Q: What does DFT (r2SCAN) give for Au7Zn2Al2 [Imm2]?
A: The ε′(633 nm) is -17 and the imaginary permittivity ε″ at 633 nm is 17.

Q: What does r²SCAN+rVV10 shifted to the HSE06 gap give for C6H7NS [Pc]?
A: The refractive index n for 589 nm light polarised at 8° to the c axis is 1.72, the RI at 589 nm (along b) is 1.90 and the n(589 nm) nearly ⊥ bc is 2.18.

Q: What does r²SCAN+rVV10 give for the 119Sn Mössbauer spectrum of La3SnTe2 [No. 71]?
A: The isomeric shift of Sn referred to CaSnO3 or SnO2 is 1.96 mm/s, the Sn quadrupole splitting is -0.33 mm/s, the EFG tensor eigenvalue V_zz for Sn is 3.66 ×10²¹ V/m² and the (V_xx − V_yy)/V_zz at the Sn site is 0.69.

Task: estimate the DFT (r2SCAN) result for Sr2ScNi3As4 [P-4m2].
Answer: E_form -0.87 eV atom⁻¹